Crystal, System, Functional, Remark, E_mix (reference: NbWS4 and NbWTe4 sheets of the same type) [meV per atom]
NbWTe2S2, two-dimensional (2D) nanosheet, PW91, doubtful: it includes the strain energy of another functional's geometry, -6.596
NbWTeS3, two-dimensional (2D) nanosheet, MACE-MPA-0 (machine-learned potential), -, 31.28